First-principles data

| Formula | Space group | System | Method | Result |
|---|---|---|---|---|
| Na2Si4O9 | P-421m | - | r²SCAN+rVV10 | net magnetization 0.00 Bohr magnetons per atom |
| Hf5Sn4 | P63/mcm | (10-11)-oriented surface | r²SCAN | surface energy γ 1.50 J/m^2 |
| SrSi3O7 | P21 | - | r²SCAN | EST (hole) 1.36 eV; hole polaron level above the VBM 2.94 eV |
| wurtzite-derived CdGeN2 | - | - | r²SCAN+rVV10 | crystallographic density Dx 6.80 g/cc; energy above the convex hull of competing phases -26 meV/atom; energy of cohesion 3.91 eV/atom |
| Lu8Al7SbO24 | P-1 | - | r²SCAN | crystallographic density Dx 8.30 g/cc; energy above the convex hull of competing phases 115 meV/atom; energy of cohesion 6.65 eV/atom |
| BaPdPtTlIn | P4/nmm | (104)-oriented surface | r²SCAN | surface energy γ 0.76 J/m^2 |
| BeAlVO4 | Pnma | - | r²SCAN | atomic volume 8.8 Å3/atom |
| K2PdHg2 | Cmce | (010)-oriented surface | r²SCAN+rVV10 | surface energy γ 0.36 J/m^2 |